compound & case & functional & remark & shortest distance from the molecule's O to the surface's Al [angstrom] & maximum Si-O bond elongation upon adsorption [%] & net Bader charge of the adsorbed molecule [e] \\
\hline
a-Al2O3 with an OH site density of 7.2 sites/nm² & methoxytrimethylsilane adsorbed, in-plane cell area 1.11 nm² & r2SCAN+rVV10 & one patch of a glass that a learned potential made; the slab has a lower form & 1.98 & 4 & 0.00 \\